Calculated properties

δ′-NbN (P63/mmc) by LDA (remark: doubtful: it includes the strain energy of another functional's geometry) → formation energy -1.6 eV per atom [expt.: NbN (phase not stated): formation enthalpy = -236.4 kJ/mol (298.15 K)]
Sn3Se2Te (I4/mmm, #139) by r²SCAN (remark: doubtful: it includes the strain energy of another functional's geometry) → formation energy -0.3 eV per atom
Sc3TiAl2O9 (P4/mmm, #123) by GGA-PBEsol → formation energy -2.9 eV per atom
MoFeNi2 (P4/mmm, #123) by SevenNet-0 (machine-learned potential) → formation energy 0.0 eV per atom